First-principles data

## copper (111) (clean starting surface, added oxygen coverage 6.1 nm⁻²), recoil ejection of Cu from the surface, outward normal kick of 7.139 eV, Cu site with 9 Cu-Cu and 1 Cu-O bonds to the surface, 1.13 Å down from the uppermost atom, 0.66 nm² surface cell at 0 K, one trajectory
r2SCAN molecular dynamics results
height gained by the copper atom after 12.89 fs: 0.59 Å
height gained by the copper atom after 23.27 fs: 1.03 Å
height gained by the copper atom after 36.31 fs: 1.56 Å
height gained by the copper atom after 47.91 fs: 2.01 Å
height gained by the copper atom after 63.17 fs: 2.54 Å
height gained by the copper atom after 80.34 fs: 3.07 Å